Simulation summary

formula & space group & system & method & remark & result \\
\hline
bare Ru(0001) & - & reaction TiCl4 → TiCl4* (between the inhibitors) at a full inhibitor layer of bis(dimethylamino)dimethylsilane (bound by SiMe2(NMe2)2 → SiC6H17N2* + ½ H2; 1.9 per nm²), 1.57 nm² cell & rev-vdW-DF2//r2SCAN+rVV10 & not checked against measurements; the inhibitors move aside, over an unknown barrier; the top may be a constrained point on the way into the layer & apparent barrier (transition state vs. separated reactants) -0.41 eV \\
gaseous Mg(OEt) & - & name: ethoxomagnesium & binary-encounter-Bethe (BEB) theory on Hartree-Fock orbitals with an ωB97M-V threshold & not checked against measurements & total ionisation cross section σ_ion for 50 eV electrons 9.90 Å²; total ionisation cross section σ_ion for 70 eV electrons 10.2 Å²; total ionisation cross section σ_ion for 100 eV electrons 9.79 Å²; total ionisation cross section σ_ion for 200 eV electrons 7.64 Å²; total ionisation cross section σ_ion for 500 eV electrons 4.44 Å²; total ionisation cross section σ_ion for 1000 eV electrons 2.68 Å² \\
α-cristobalite SiO2 (101) with a trimethylsiloxy grafting density of 2.4 nm⁻² and a surface OH density of 2.4 nm⁻² & - & Ta atom (bonded to 5 Cl, and to O of the surface) of intact adsorbed TaCl5, surface coverage 0.61 nm⁻² & r2SCAN on r2SCAN+rVV10 geometries & one of several forms of this termination & Bader charge on Ta in the ground state 2.55 e \\
monoclinic hafnium(IV) oxide & - & diffusion of the S_{O}-V_{O} complex, path: the lowest for long-range travel within one plane, charge +2 & PBEsol & not checked against measurements & migration barrier 2.38 eV \\
3C-carborundum & - & Re-on-Si substitution & G0W0@r2SCAN + r2SCAN relaxation energies & spin-orbit coupling matters here, and is left out; less sure for a partly filled d or f shell; a charge may not be stable; an unsure finite-size correction; not converged with the cell's size; not checked against measurements & triple donor level (+2/+3) above Ev -0.02 eV \\
the reaction Rh(CH3)(PF3)2* → Rh(PF3)2* + CH3* on Rh(111) & - & - & RPBE//rev-vdW-DF2 & this method puts whole depositions too far uphill & reaction energy E_rxn, non-interacting separate adsorbates -0.09 eV \\
reaction Co(CH3C(O)CHC(CH2)O)(acac)2* → Co(acac)2* + CH3C(O)CHC(CH2)O* on Co/Si-terminated CoSi(100) & - & acac: acetylacetonate & optB88-vdW//rev-vdW-DF2 & the same calculation in rev-vdW-DF2 missed its lab check; the barrier may be too low, as DFT didn't follow the whole path; the barrier may be far too high, as the path may not begin at the reactant's lowest pose & intrinsic activation energy of the surface step, from the adsorbed reactant 0.83 eV \\
bond cleavage in MoO2Cl2* forming MoO2Cl* + Cl* on Si-terminated tetragonal MoSi2(112) after preadsorption of 4.8 Cl atoms nm⁻² & - & supercell area of 1.24 nm² & RPBE//rev-vdW-DF2 & the surface itself rearranges; the layer rearranges into a higher form than its reference, and a lower one may exist & ETS − E(gas-phase reactant) 1.28 eV; transition-state destabilization relative to the clean surface, both energies referenced to the gas (positive = less stable) 2.48 eV \\
Ni(CH2CHCH2)Cp adsorbed on Al/Ni-terminated NiAl(110) precovered with 0.6 Ni(Cp) per nm² & - & supercell area of 1.64 nm² & rev-vdW-DF2 & this method missed its lab check on clean surfaces & formation energy (against Ni(CH2CHCH2)Cp(g)) -0.72 eV \\
amorphous Si40O40N18C10H14 cell representing SiOCN with 11 at.% H & - & one NH3 molecule, most favorable site in one cell, center to nearest glass atom 2.18 Å before insertion, shortest contact after insertion 2.12 Å for N–H, no thermal motion & r2SCAN+rVV10 & the glass is a bond-switching model & 7th highest harmonic vibrational wavenumber of the guest in the rigid glass 350 1/cm; 8th highest harmonic vibrational wavenumber of the guest in the rigid glass 290 1/cm; 9th highest harmonic vibrational wavenumber of the guest in the rigid glass 160 1/cm; 10th highest harmonic vibrational wavenumber of the guest in the rigid glass 130 1/cm; 11th highest harmonic vibrational wavenumber of the guest in the rigid glass 80 1/cm; 12th highest harmonic vibrational wavenumber of the guest in the rigid glass 80 1/cm \\
S substituting for Ni at the (111) twin boundary in MnP-type NiSi & - & substituting for Ni 0.8 Å from the boundary plane, one solute atom per 1.14 nm² & r²SCAN & not checked against measurements & E_seg relative to a substitutional site in bulk NiSi (negative if bound) -1.12 eV \\
V_O in amorphous Ga-Zn-O (Ga:Zn = 2:1 at. ratio) & - & 168-atom cell, configuration 8, Fermi energy at the conduction band edge, ½O2 reference & HSE06 (relaxed in HSE06) & a learned potential made the glass; not checked against measurements & ΔEf of the most stable configuration among the sites, q = 0 2.57 eV \\
amorphous InGaZnO4 surface bearing 6.9 OH groups per nm² & - & reaction O-H* + O-Hf(NEtMe)3* → (O)2Hf(NEtMe)2* + HNEtMe (later ligand exchange; following O-H* + Hf(NEtMe)4 → O-Hf(NEtMe)3* + HNEtMe; the grafted Hf is bonded to two O of the surface), 1.16 nm² supercell & RPBE//r2SCAN+rVV10 & r2SCAN+rVV10 missed its lab check on barriers; a higher saddle may lie on the way; may be largely strain; one patch of a glass that a learned potential made & forward barrier from the beginning of the reaction path 0.63 eV; reverse reaction barrier relative to the adsorbed product state 0.28 eV \\
amorphous In-Ga-Zn oxide (In:Ga:Zn = 4:2:3) & - & O atom (bonded to 4 In; 3.23 Å from the defect) at an O vacancy (charge +2; the missing O was bonded to 2 In, 1 Ga and 1 Zn; nearest metals Zn at 2.0 Å, In at 2.3 Å, In at 2.4 Å, Ga at 2.5 Å and Ga at 2.7 Å) & r²SCAN & such values missed their lab check; a learned potential made the glass & electric quadrupole coupling constant C_Q of the O-17 nucleus 3.56 MHz; electric field gradient asymmetry parameter 0.35 \\
amorphous In-Ga-Zn oxide (In:Ga:Zn = 2:2:1) & - & In atom (bonded to 6 O; 2.60 Å from the defect) at interstitial H (charge -1; as a hydroxyl; nearest metals Ga at 2.3 Å, In at 2.6 Å, In at 2.7 Å, Ga at 2.7 Å and In at 2.9 Å) & r²SCAN & such values missed their lab check, which had only other elements; a learned potential made the glass; the structure isn't a minimum in HSE06; metals trap two of the electrons, and in HSE06 such forms are almost never as stable as charge +1; the sign means little, as η is near 1 & C_Q(¹¹⁵In) -184 MHz; electric field gradient asymmetry parameter 0.91 \\
gas-phase dissociative ionization e⁻ + LaH(NHMe)2 → La(NHMe)2 + H⁺ + 2 e⁻ & - & - & CCSD(T)//ωB97X-D3(BJ) & not checked against measurements & 0 K thermochemical limit for the reaction 16.45 eV \\
gaseous GaHMe⁻ & - & singlet, anion of: hydrido(methyl)gallium & ωB97X-D3(BJ) & - & center–ligand internuclear distance R(Ga–H) 1.718 Å; internuclear separation R(Ga–C) 2.094 Å; ∠C–Ga–H 95 degrees \\
first transition state in the aqueous oxidation of the Si-Si bond of Si(SiH3)2F-SiH3 (a cluster model of silicon) by peracetic acid & - & 3 further explicit waters, etchant at 1 mol/L, multistep oxidation; at this point: Si-O forms and 2 H transfers & B3LYP-D4/C-PCM & - & d(Si–Si) for the bond to the leaving group 2.363 Å; imaginary-mode frequency νi (magnitude) 511 1/cm; Si-O distance (forming bond) 1.983 Å; attack angle relative to the bond to the leaving group 82 degrees \\
gas-phase reaction GaH2Cl → GaH + HCl & - & - & PBE0-D3(BJ) & - & absolute value of the TS imaginary frequency 922 1/cm; RTS(Ga-H) for bond breaking 1.649 Å; RTS(Ga-Cl) for bond breaking 2.599 Å; interatomic distance between chlorine and hydrogen in the transition state, for the bond that forms 1.653 Å \\
the gas-phase dissociative ionization e⁻ + Fe(C4H6)(CO)2 → Fe(C4H6)(CO) + CO⁺ + 2 e⁻ & - & ligand: butadiene & B2GP-PLYP-D3(BJ)//ωB97X-D3(BJ) & not checked against measurements; a ground state's spin is unsure; spin-contaminated & 0 K thermochemical limit for the reaction 15.15 eV \\
Ta3AlC2 & P63/mmc & averaged over orientations, single crystal with fully diffuse surfaces & r2SCAN + a Boltzmann size-effect model & not checked against measurements; its bulk resistivity comes from a calculation that missed its lab check & thin-film resistivity at 295 K and 5 nm thickness 94.7 μΩ·cm; thin-film resistivity at 295 K and 10 nm thickness 64.1 μΩ·cm; thin-film resistivity at 295 K and 20 nm thickness 46.7 μΩ·cm; thin-film resistivity at 295 K and 50 nm thickness 35.0 μΩ·cm \\
Al0.67Sc0.33N:Y (12.5 cat%), layered hexagonal structure with the layers fixed flat & - & zero pressure, one Al26Sc16Y6N48 SQS & HSE06 on r2SCAN+rVV10 geometries & this method missed its lab check & theoretical energy band gap (counting any defect levels) 2.25 eV \\
slab model of the orthorhombic Pca21 ZrO2 (101) surface (free-standing, 8 cation layers) & - & polarization along c, H2O adsorbed on both sides, 1 per side per 37 Å² surface cell & r2SCAN+rVV10 & not checked against measurements; it may have no barrier to the lower form; sensitive to the arrangement of H; only metastable; the k-mesh can miss a band edge & ionisation energy of the positively polarised face 5.06 eV; ionization potential (IP) of the negative polar face 7.08 eV; EA (positive polar face) 2.35 eV; electron affinity χ of the negatively poled surface 4.37 eV; theoretical energy band gap (counting any surface states) 2.71 eV \\
GaN & P63mc & In on Ga's site at the threading mixed (a+c) dislocation, Burgers vector 1/3⟨11-23⟩, line along [0001], glide plane (1-100), lowest core structure found, one defect per 10.4 Å of line & HSE06 on r2SCAN geometries & the same calculation in r2SCAN missed its lab check in Si; may not be converged with the cell's size & segregation energy to the dislocation for charge state 0, sign chosen so that positive means attraction 1.10 eV \\
bixbyite diindium trioxide & - & defect pair of the H interstitial and an O self-interstitial, energetically preferred configuration in each charge state & DD-r2SCAN & not checked against measurements & transition level (-1/+1) above Ev 2.30 eV; pressure coefficient of the (+1/-1) charge transition level with respect to the valence band edge 1 meV/GPa; pressure coefficient of EC − ε(+1/-1) 34 meV/GPa \\
C2H2 adsorbed on the clean W(110) surface & - & intact molecule, surface coverage 0.88 nm^-2 & RPBE & the same calculation in r2SCAN+rVV10 missed its lab check & E_ads (negative for stable adsorption) -3.92 eV \\
otherwise hydrogen-terminated Si(110) surface & - & band of the antisymmetric deformation of SiH3 bonded to Ge (4 modes per cell) at the reacting site after the step Si2H6(g) → SiH3* + SiH3* (at two bonded surface atoms (bare Ge and bare Ge)), 1.3 nm² surface cell & PBEsol & not checked against measurements; the product may have lower forms; rough, from few k-points & infrared band strength per cell, summed over the two in-plane axes 320 km/mol \\
the reaction CN* → C* + N* on N/Ti-terminated TiN(100) & - & - & RPBE//rev-vdW-DF2 & a much lower path may exist & intrinsic activation energy of the surface step, from the adsorbed reactant 3.77 eV \\
gaseous Ir(MeCp)(CO)2 & - & name: dicarbonyl(methylcyclopentadienyl)iridium & binary-encounter-Bethe (BEB) theory on Hartree-Fock orbitals with an ωB97M-V threshold & not checked against measurements; Hartree-Fock's electronic state may differ from DFT's & total ionisation cross section σ_ion for 8 eV electrons 0.104 Å²; total ionisation cross section σ_ion for 10 eV electrons 0.582 Å²; total ionisation cross section σ_ion for 12 eV electrons 1.55 Å²; total ionisation cross section σ_ion for 15 eV electrons 3.42 Å²; total ionisation cross section σ_ion for 20 eV electrons 7.58 Å²; total ionisation cross section σ_ion for 30 eV electrons 14.8 Å² \\
reaction SO(OH)(g) → S(OH)(g) + O(g) & - & - & ωB97M-V//ωB97X-D3(BJ) & not checked against measurements & bond cleavage energy at 0 K 4.95 eV \\
the reaction CCH2CH2C* → CCH2CHC* + H* on Ir(111) & - & - & harmonic transition-state theory on RPBE//rev-vdW-DF2 & - & log10 of the forward rate constant in s⁻¹ at 200 °C 2.1; log10 of the forward rate constant in s⁻¹ at 300 °C 4.0; log10 of the forward rate constant in s⁻¹ at 400 °C 5.3; log10 of the backward rate constant in site⁻¹ s⁻¹ at 300 °C and unit coverages 6.8 \\
gaseous SiMe2Et & - & name: ethyldimethylsilicon & B2GP-PLYP-D3(BJ)//ωB97X-D3(BJ) & - & adiabatic electron affinity (AEA) 0.82 eV \\